Calculated properties

HSE06@PBE predicts that the (11-20) surface of SnGeSeTe in R3m (6.3 Å film) has a VBM depth below vacuum of 4.72 eV. PBE+D3 gives the (11-20) surface plane of rhombohedral BAlP2 in R3m, rhombohedral (7.0 Å film) a VBM depth below vacuum of 5.37 eV. PBEsol+D3 predicts that a nanosheet of tetragonal BiOBr (3 layers) has a VBM depth below vacuum of 6.97 eV. In experiments on BiOBr (P4/nmm), the ionisation energy is 5.94 eV (as-prepared powder, UPS). HSE06@PBE predicts that the (100) surface plane of tetragonal rutile SnO2 (9.5 Å film) has a VBM depth below vacuum of 9.40 eV. When SnO2 (P42/mnm) is measured, the ionisation energy is 8.6 eV. LAK predicts that the (001) surface plane of tetragonal YInN2 in I41/amd, tetragonal (7.0 Å film) has a VBM depth below vacuum of 3.88 eV. vdW-DF-C09 gives the (010) surface plane of orthorhombic Ta2O5 in Pmmn, orthorhombic (13.0 Å film) a VBM depth below vacuum of 5.42 eV. PBE+D3(BJ) gives the (100) surface plane of monoclinic ordered K0.8Na0.2Cl in C2/m, monoclinic (6.4 Å film) a VBM depth below vacuum of 4.97 eV. HSE06 predicts that the (11-20) surface of NaYbS2 in R-3m (3.9 Å film) (remark: 4f levels left out) has a VBM depth below vacuum of 6.40 eV. LDA predicts that the (0001) surface plane of β-Si3N4 (7.2 Å film) has a VBM depth below vacuum of 5.99 eV. PBEsol predicts that the (110) surface plane of tetragonal NbN in I41md, tetragonal (5.1 Å film) has a VBM depth below vacuum of 3.07 eV. HSE06 gives a Se atom occupying a S lattice site (next to 1 Mo and 2 W) in a sheet of ordered W0.5Mo0.5S2 (1 in 24) (remark: doubtful) a VBM depth below vacuum of 6.19 eV. PBE predicts that a (001) film of KF (about 14 Å thick) has a VBM depth below vacuum of 5.98 eV. PBEsol predicts that the (110) surface plane of tetragonal Li4NH in I41/a, tetragonal (6.8 Å film) has a VBM depth below vacuum of 3.40 eV. HSE06@PBE predicts that a neutral S antisite on the W site in a sheet of WSSe (36-atom cell) (remark: doubtful) has a VBM depth below vacuum of 4.88 eV. HSE06@PBE gives a sheet of Sn4S3Se in Pm (2 layers) (remark: doubtful) a VBM depth below vacuum of 4.39 eV. PBEsol predicts that the (001) surface plane of bridgmanite (MgSiO3) (9.5 Å film) has a VBM depth below vacuum of 6.69 eV.